Relaxed structures from a DFT study of the aqueous equilibrium [VO(H2O)5]²⁺ + C2H4NO2⁻ ⇌ [VO(C2H4NO2)(H2O)3]⁺ + 2 H2O; ligand, in any protonation state: glycinate

They can include metastable forms and fragments. Learned potentials proposed many of the starting structures.

A dissolved species (2 C, 10 H, 1 N, 6 O and 1 V atoms, charge +1, doublet), relaxed in B3LYP-D4 in a continuum of water:
20
pbc="F F F"
V -0.207 -0.522 -0.669
N 1.435 0.535 0.114
C 1.923 -0.146 1.332
C 0.824 -1.015 1.931
O -0.19 -1.247 1.142
O 0.917 -1.476 3.065
H 1.122 1.484 0.337
H 2.185 0.63 -0.575
H 2.755 -0.816 1.065
H 2.289 0.566 2.084
O 0.585 -1.562 -1.566
O -0.561 0.835 -2.228
O -1.32 1.216 0.342
O -2.137 -1.27 -0.899
H -0.492 1.786 -2.038
H -0.043 0.682 -3.036
H -2.117 1.554 -0.097
H -1.594 1.009 1.25
H -2.745 -0.768 -1.467
H -2.629 -1.475 -0.085

A dissolved species (2 C, 10 H, 1 N, 6 O and 1 V atoms, charge +1, doublet), relaxed in B3LYP-D4 in a continuum of water:
20
pbc="F F F"
V 0.529 -0.431 1.783
N -1.171 -0.605 -2.452
C -0.046 0.363 -2.468
C 0.596 0.525 -1.1
O 1.555 1.305 -0.994
O 0.08 -0.166 -0.151
H -0.865 -1.544 -2.164
H -1.915 -0.314 -1.802
H 0.709 0.011 -3.184
H -0.425 1.336 -2.808
O 1.456 -1.712 1.984
O -1.361 -1.287 1.785
O 1.919 1.05 1.56
O -0.029 0.343 3.384
H -1.591 -0.688 -3.389
H -1.962 -1.039 2.508
H -1.87 -1.238 0.958
H 1.942 1.329 0.594
H 1.847 1.848 2.107
H 0.602 0.913 3.849

A dissolved species (2 C, 12 H, 1 N, 7 O and 1 V atoms, charge +1, doublet), relaxed in B3LYP-D4 in a continuum of water:
23
pbc="F F F"
V 0.342 0.764 1.588
N -0.246 -2.559 -1.614
C 0.647 -1.518 -2.184
C 0.89 -0.379 -1.207
O 0.321 -0.474 -0.072
O 1.62 0.558 -1.587
H -0.4 -3.319 -2.291
H 0.152 -2.976 -0.761
H 1.604 -1.987 -2.448
H 0.183 -1.125 -3.099
O -1.358 1.646 0.213
O 1.635 1.997 0.574
O -0.126 2.268 2.62
O 1.363 -0.104 2.46
O -1.39 -0.234 2.251
H 1.736 1.624 -0.356
H -1.297 1.529 -0.748
H -1.167 -2.174 -1.361
H 1.37 2.928 0.504
H -0.868 2.126 3.228
H -2.169 0.02 1.725
H -1.346 -1.204 2.212
H -1.497 2.595 0.354

A dissolved species (2 C, 8 H, 1 N, 5 O and 1 V atoms, charge +1, doublet), relaxed in B3LYP-D4 in a continuum of water:
17
pbc="F F F"
V 0.222 0.506 -0.667
N -1.016 -0.926 0.234
C -1.395 -0.47 1.588
C -0.337 0.488 2.115
O 0.481 0.948 1.199
O -0.278 0.814 3.293
H -1.846 -1.121 -0.335
H -0.495 -1.809 0.289
H -2.343 0.085 1.531
H -1.529 -1.31 2.284
O 0.752 -0.925 -2.008
O -0.782 1.522 -1.331
O 2.127 1.187 -0.911
H 2.501 1.302 -1.801
H 0.082 -1.495 -2.426
H 2.433 1.934 -0.368
H 1.423 -0.731 -2.687

A dissolved species with 12 outer waters (2 C, 34 H, 1 N, 18 O and 1 V atoms, charge +1, doublet), relaxed in B3LYP-D4 in a continuum of water:
56
pbc="F F F"
V 0.624 -1.322 0.506
N 2.317 -0.413 1.398
C 2.487 -0.856 2.799
C 1.306 -1.704 3.248
O 0.468 -2.049 2.325
O 1.177 -2.039 4.431
H 2.222 0.605 1.361
H 3.144 -0.643 0.841
H 3.393 -1.472 2.9
H 2.588 0.003 3.476
O 1.326 -2.49 -0.323
O 0.682 0.078 -0.962
O -0.464 0.475 1.564
O -1.338 -1.866 0.25
H 0.802 1.069 -0.818
H 0.259 -0.076 -1.848
H -1.061 0.936 0.907
H -1.1 0.055 2.184
H -1.829 -1.421 -0.506
H -1.867 -1.709 1.074
O -0.295 -0.588 -3.37
H 0.423 -1.269 -3.461
H -0.153 0.053 -4.083
O 1.154 2.631 -0.648
H 0.362 3.144 -0.927
H 1.226 2.743 0.332
O -2.434 -1.171 2.647
H -2.172 -1.716 3.434
H -3.359 -0.921 2.784
O -4.902 -1.665 -2.631
H -4.859 -2.62 -2.798
H -5.216 -1.287 -3.468
O 3.388 2.634 -2.286
H 3.141 3.043 -3.129
H 2.589 2.723 -1.714
O -1.523 -2.667 4.744
H -1.8 -2.361 5.621
H -0.551 -2.499 4.707
O -2.521 -0.626 -1.752
H -1.848 -0.661 -2.466
H -3.358 -1.004 -2.115
O 3.358 -0.159 -2.113
H 3.474 0.797 -2.316
H 2.53 -0.165 -1.596
O 1.816 -2.304 -3.197
H 1.628 -2.567 -2.274
H 2.485 -1.597 -3.085
O 1.265 2.517 2.077
H 0.541 1.848 2.103
H 0.979 3.245 2.649
O -2.234 1.589 -0.114
H -1.917 2.363 -0.625
H -2.393 0.876 -0.774
O -1.193 3.847 -1.455
H -1.437 4.715 -1.097
H -1.328 3.922 -2.414
